DFT results

r²SCAN run on SrRhZnGa (#160) finished: Ga 4p orbital occupancy per atom = 2.8, band center ε_4p − EF of occupied Ga states = -2.77 eV
r²SCAN run on LiZrSbS4 (Imma) finished: Zr 4d orbital occupancy per atom = 2.6, Sb 5s orbital occupancy per atom = 1.9, Sb 5s-band center vs. VBM (occupied states) = -8.30 eV, Sb 5p orbital occupancy per atom = 2.2, S 3p orbital occupancy per atom = 4.7, S 3p-band center vs. VBM (occupied states) = -3.21 eV